DFT results

Q: What does PBEsol give for the (010) surface of ordered K₀.₅Na₀.₅C [Pnma, no. 62] (8.2 Å thick film)?
A: The surface energy γ is 0.46 J m⁻².

Q: What does DSH give for NaMg₂AlS₄ [I4̄2m, no. 121]?
A: The calculated largest gap near EF is 5.514 eV and the calculated HOMO-LUMO energy gap ΔEHL is 5.514 eV.